monoclinic Cu3Ni2(001) (No. 12), 12.0 Å thick film | DFT (PBE) | calculated bandgap energy: 0.00 eV
orthorhombic In2ClBr (No. 38), nanosheet, 1-layer | vdW-DF-cx | harmonic mean of the directional hole effective masses: 0.596 m0
orthorhombic Ge2N2O (No. 36) | DFT (PBEsol) | calculated bandgap energy: 3.06 eV
rhombohedral Y2O3(0001) (No. 167), 12.7 Å thick film | DFT-LDA (remark: doubtful: it includes the strain energy of another functional's geometry) | surface formation energy: 1.67 J/m²; vs measured: Y2O3 (cubic, Ia-3): mean surface energy = 1.66 J/m² (surface enthalpy)